Simulation summary

clean W(110), HfCl4 adsorbed on a full inhibitor layer of isopropanol (bound by iPrOH → C3H7O* + ½ H2; 4.0 per nm²), 1.48 nm² cell, gas at 10 Pa; transition-state theory on rev-vdW-DF2//r2SCAN+rVV10 (remark: not checked against measurements; it binds more strongly between the inhibitors; rates may be too high at low temperature; with estimated vibrations); log10 of the equilibrium fractional coverage by the intact molecule, ignoring reactions (250 °C): -10.3
bare Ru(0001), AlCl3 adsorbed on a full inhibitor layer of (dimethylamino)trimethylsilane (bound by SiMe3(NMe2) → SiC5H14N* + ½ H2; 1.9 per nm²), less one molecule per cell,, 1.57 nm² cell, gas at 10 Pa; transition-state theory on optB88-vdW//r2SCAN+rVV10 (remark: not checked against measurements; with estimated vibrations); log10 of the equilibrium fractional coverage by the intact molecule, ignoring reactions (250 °C): 0.0
methylated amorphous SiO2 with 2.8 Si-CH3/nm² and 1.4 OH/nm² (model of SiOCH), trimethoxy(phenyl)silane adsorbed, 1.45 nm² cell, gas at 10 Pa; transition-state theory on rev-vdW-DF2//r2SCAN+rVV10 (remark: not checked against measurements; one patch of a glass that a learned potential made; the slab may have a lower form); log10 of the equilibrium fractional coverage by the intact molecule, ignoring reactions (250 °C): -6.5
amorphous Al2O3 with 7.2 OH per nm², H2 adsorbed on a full inhibitor layer of ethanol (bound by EtOH + OH* → C2H5O* + H2O; 5.4 per nm²), 1.11 nm² cell, gas at 10 Pa; transition-state theory on r2SCAN+rVV10 (remark: this method missed its lab check on layers' densities and losses; one patch of a glass that a learned potential made; the reference surface relaxed to a lower form; the slab has a lower form); log10 of the equilibrium fractional coverage by the intact molecule, ignoring reactions (250 °C): -9.0
clean Mo(110), diethylzinc adsorbed on a full inhibitor layer of aniline (bound by aniline → C6H6N* + ½ H2; 2.6 per nm²), 1.54 nm² cell, gas at 10 Pa; transition-state theory on rev-vdW-DF2//r2SCAN+rVV10 (remark: not checked against measurements; its electronic state is in doubt; with estimated vibrations); log10 of the equilibrium fractional coverage by the intact molecule, ignoring reactions (250 °C): -8.7
amorphous WO3 with 4.1 OH per nm² (a model of tungsten's native oxide), carrying the product of Mo(CO)6 → Mo(CO)5* + CO, H2 adsorbed, 1.46 nm² cell, gas at 10 Pa; transition-state theory on optB88-vdW//r2SCAN+rVV10 (remark: not checked against measurements; one patch of a glass that a learned potential made; the precursor's own reaction is doubtful); log10 of the equilibrium fractional coverage by the intact molecule, ignoring reactions (250 °C): -7.1
a-HfO2 (6.7 OH/nm²), MoO2Cl2 adsorbed on a full inhibitor layer of aniline (bound by aniline + OH* → C6H6N* + H2O; 4.2 per nm²), 1.19 nm² cell, gas at 10 Pa; transition-state theory on r2SCAN+rVV10 (remark: not checked against measurements; one patch of a glass that a learned potential made; with estimated vibrations); log10 of the equilibrium fractional coverage by the intact molecule, ignoring reactions (400 °C): -9.5
clean TiN(100), MoO2Cl2 adsorbed on a full inhibitor layer of 1,3-dimethylimidazol-2-ylidene (bound by IMe → C5H7N2* + ½ H2; 3.4 per nm²), 1.78 nm² cell, gas at 10 Pa; transition-state theory on rev-vdW-DF2//r2SCAN+rVV10 (remark: not checked against measurements; its electronic state is in doubt; with estimated vibrations); log10 of the equilibrium fractional coverage by the intact molecule, ignoring reactions (400 °C): 0.0
amorphous TiO2 with 4.1 OH per nm², tricarbonyl(trimethylenemethane)ruthenium adsorbed on a full inhibitor layer of aniline (bound by aniline + OH* → C6H6N* + H2O; 2.7 per nm²), 1.46 nm² cell, gas at 10 Pa; transition-state theory on r2SCAN+rVV10 (remark: not checked against measurements; one patch of a glass that a learned potential made; with estimated vibrations); log10 of the equilibrium fractional coverage by the intact molecule, ignoring reactions (250 °C): -5.6
(0001) surface of β-Si3N4 with 6.0 OH and 6.0 NH groups per square nanometre, (1,3-cyclohexadiene)(p-cymene)ruthenium adsorbed, 1.50 nm² cell, gas at 10 Pa; transition-state theory on HSE06-D3(BJ)//r2SCAN+rVV10 (remark: not checked against measurements; the slab has a lower form); log10 of the equilibrium fractional coverage by the intact molecule, ignoring reactions (250 °C): -6.8
clean Cu(111), MoOF4 adsorbed, 0.88 nm² cell, gas at 10 Pa; transition-state theory on optB88-vdW//r2SCAN+rVV10 (remark: not checked against measurements); log10 of the equilibrium fractional coverage by the intact molecule, ignoring reactions (250 °C): -5.8
bare C54-phase TiSi2(001), pyridine adsorbed, 1.57 nm² cell, gas at 10 Pa; transition-state theory on optB88-vdW//r2SCAN+rVV10 (remark: not checked against measurements; the slab has a lower form); log10 of the equilibrium fractional coverage by the intact molecule, ignoring reactions (250 °C): -0.4
unpassivated, adsorbate-free p(2x2) Si(100) with asymmetric surface dimers, (tert-butyl)phosphine adsorbed, 1.18 nm² cell, gas at 10 Pa; transition-state theory on optB88-vdW//r2SCAN+rVV10 (remark: not checked against measurements); log10 of the equilibrium fractional coverage by the intact molecule, ignoring reactions (250 °C): 0.0